Computed values

Mn4WNb5(101) slab in P4/mmm, 12.0 Å thin film by GGA-PBEsol -> surface energy 3.13 J/m2
stishovite (SiO2) in P42/mnm, (101) surface, 9.0 Å film by MACE-MPA-0 (machine-learned potential) -> surface energy 1.65 J/m2 [expt.: SiO2 (phase not stated): mean surface energy = 0.307 J/m² (silica)]
Al5Ni2Ti(100) slab in I4/mmm, 3.9 Å thin film by SG4 (remark: doubtful: it includes the strain energy of another functional's geometry) -> surface energy 2.05 J/m2
CaY3Bi4 in P2/c, (110) surface, 11.2 Å film by r²SCAN -> surface energy 0.74 J/m2
ScZr5N6 in C2/m, (010) surface, 4.8 Å film by LDA (remark: doubtful: it includes the strain energy of another functional's geometry) -> surface energy 3.41 J/m2
Ni3Co3W2(10-10) slab in R32, 9.7 Å thin film by GGA-PBEsol -> surface energy 3.05 J/m2
Cr2ZrS4 in C2/m, (001) surface, 10.8 Å film by BEEF-vdW (remark: doubtful: it includes the strain energy of another functional's geometry) -> surface energy 0.37 J/m2
SnPb4Se2Te3(010) slab in C2/m, 8.9 Å thin film by SevenNet-l3i5 (machine-learned potential) -> surface energy 0.20 J/m2
FeZr2Si2(010) slab in C2/m, 3.9 Å thin film by SevenNet-0 (machine-learned potential) -> surface energy 2.19 J/m2
TlCdSbBr6 in P312, (11-20) surface, 7.1 Å film by HISS (remark: doubtful: it includes the strain energy of another functional's geometry) -> surface energy 0.04 J/m2
Zn2CdTe3(010) slab in Imm2, 19.7 Å thin film by HSE -> surface energy 0.26 J/m2
Fe5Si(101) slab in P4/mmm, 10.6 Å thin film by r²SCAN -> surface energy 2.38 J/m2